Computed values

compound  symmetry  case  theory  remark  result
tin(IV) sulfide(110) surface  I$\bar{4}$2d, #122  d$_{slab}$ = 10.8 Å  PBE  -  surface formation energy 0.5 J/m²
table salt  -  (110)-oriented film, approx. thickness 8 Å, Li instead of the outermost Na  LAK  -  ionization potential (IP) 7.3 eV
Mg$_{5}$CdSe$_{4}$S$_{2}$  Cm, #8  -  PBEsol  -  average volume per atom 25 Å^3/atom
GaAlNAs  R3m, #160  tellurium atom occupying an arsenic lattice site ($\mathrm{Te_{As}}$), substituted fraction x = 1/7  LDA  -  substitutional energy 0.8 eV
CSi$_{4}$(110) surface  C2/m, #12  d$_{slab}$ = 9.5 Å  LDA  doubtful: it includes the strain energy of another functional's geometry  surface formation energy 1.3 J/m²
3C-carborundum(110) surface  -  4.6 Å thick hydrogen-passivated film  PBEsol  -  ionization potential (IP) 5.2 eV
orthorhombic tridymite (silicon dioxide)  C222$_{1}$, #20  (110) slab, d$_{slab}$ = 13.2 Å  PBE  -  avg. NN distance r$_{NN}$ 1.603 angstrom; slab thickness d between the centres of the outermost atoms 11.99 angstrom; separation of the closest pair of atoms 1.544 angstrom
Na$_{8}$TiSiO$_{8}$  P1, #1  -  PW91  -  calculated VBM–CBM gap 3.4 eV
Al$_{3}$GaP$_{4}$  P$\bar{4}$3m, #215  neutral phosphorus vacancy defect ($\mathrm{Vac_{P}}$), 32-atom supercell, referenced to the pure elements  MACE-MPA-0 (machine-learned potential)  -  formation energy 3.2 eV
Co$_{4}$HfZrSi$_{2}$Ge$_{2}$  Amm2, #38  -  PBEsol  -  formation enthalpy -0.7 eV/atom
Ag$_{5}$Pb$_{2}$O$_{6}$  P$\bar{3}$1m, #162  neutral interstitial hydrogen ($\mathrm{H_{i}}$), 26-atom supercell, referenced to the pure elements  SCAN  doubtful: it includes the strain energy of another functional's geometry  formation energy -0.4 eV
Sr2HfNbO6  P4/mmm  -  revPBE  -  electronic DOS in a window of about ±0.4 eV centered on the Fermi energy 0.249 states/eV per atom